Simulation summary

1. a-InGaZnO4 obtained at a quenching rate of 270 K ps⁻¹, Ga atom (bonded to 4 O; to 5 O without the defect; 2.28 Å from the defect) at an O vacancy (charge +2; the missing O was bonded to 1 In, 2 Ga and 1 Zn; nearest metals Ga at 2.1 Å, In at 2.2 Å, Ga at 2.3 Å, Zn at 2.4 Å and Ga at 3.6 Å): r²SCAN (remark: such values missed their lab check; a learned potential made the glass; the sign means little, as η is near 1) C_Q (e²qQ/h) of ⁷¹Ga 17.3 MHz, electric-field-gradient (EFG) asymmetry η 0.96